ordered MoSe$_{1.5}$Te$_{0.5}$ (Pmm2, orthorhombic), biaxial ε$_∥$ = -2.25%, (010) plane by DFT (LDA) (remark: doubtful) => electron effective mass 0.66 m_0
hexagonal GaInO$_3$, at 3 GPa by DFT-PBEsol => electron effective mass 0.20 m_0
ordered CdS$_{0.8}$Se$_{0.2}$ (R3m, rhombohedral), at 2 GPa by mBJ => electron effective mass 0.23 m_0
GeO$_6$Si$_2$ (C222, orthorhombic) by GLLB-SC => electron effective mass 0.60 m_0
half-Heusler PtSnTi (F-43m, cubic) by DFT-PBE => electron effective mass 0.59 m_0
O$_6$Pb$_2$SnTi (Amm2, orthorhombic) by TPSS (remark: doubtful: the cell's symmetry or starting geometry may have kept it from a lower structure) => electron effective mass 0.35 m_0
Cr$_3$LiO$_8$ (Pnnm, orthorhombic) by DFT-PBEsol (remark: not the ground state) => electron effective mass 1.09 m_0
ordered In$_{0.5}$Al$_{0.5}$P$_{0.5}$As$_{0.5}$ (Pmm2, orthorhombic) by rSCAN => electron effective mass 0.31 m_0
BaMgSeTe (R3m, rhombohedral) by GLLB-SC => electron effective mass 0.42 m_0
Ba2ScTaO6 (P4/mmm) by revTPSS (remark: doubtful) => electron effective mass 0.44 m_0
bromine(III) fluoride (BrF$_3$) (Cmc2$_1$, orthorhombic), (001)-plane biaxial strain: +1%, cell clamped out of plane by vdW-DF-C09 (remark: doubtful: it relaxed to a cell whose proportions differ from the given one's by over 8%) => electron effective mass 1.48 m_0
Na6O2BrI (P4/mmm), -0.5% biaxial strain in the (100) plane by DFT-PBE => electron effective mass 0.29 m_0
Mg$_5$Se$_6$Zn (R3, rhombohedral) by DFT-PBE => electron effective mass 0.18 m_0
W3MoO12 (P4), -3% biaxial strain in the (001) plane by PW91+U (remark: doubtful) => electron effective mass 0.31 m_0
Al$_2$InN$_6$Y$_3$ (P3m1, trigonal) by DFT-PBEsol => electron effective mass 0.25 m_0
Ga2GeSiO7 (Cm) by DFT (LDA) => electron effective mass 0.32 m_0